With r²SCAN, we obtain for CuBe2GaS4 [No. 121] an electronic permittivity by r2SCAN of 5.99.

With r²SCAN, we obtain for AgAlTeSe [No. 9] an electronic permittivity by r2SCAN of 6.92.